DFT results

1. SrMgAgZn (112̄0) [R3m], 7.0 Å thin film: PET-MAD-S 1.6 (machine-learned potential) surface energy per unit area 0.75 J/m2
2. Ag₂Cu₃F₈ (110) [C2/m], 10.2 Å thin film: r2SCAN+rVV10 (remark: doubtful: it includes the strain energy of another functional's geometry) surface energy per unit area 0.38 J/m2
3. CdZnS₂ (110) [Pmn2₁], 3.4 Å thin film: r²SCAN surface energy per unit area 0.34 J/m2
4. KNCO (112̄0) [R3m], 8.3 Å thin film: BLYP surface energy per unit area 0.19 J/m2
5. VW₂Si₆ (110) [I4/mmm], 4.5 Å thin film: HSE06 (remark: doubtful: it includes the strain energy of another functional's geometry) surface energy per unit area 2.44 J/m2
6. Co₂Pt₂Ni₃ (112̄0) [R3m], 3.9 Å thin film: r²SCAN surface energy per unit area 2.16 J/m2
7. CaVGe3 [P63/mmc], (11-20) surface, 9.2 Å film: r²SCAN (remark: doubtful: the cells may be in different spin or electronic states, so their differences needn't come from the stated change) surface energy per unit area 1.21 J/m2
8. V₁₁Pt (001) [Immm], 12.4 Å thin film: PBEsol surface energy per unit area 3.11 J/m2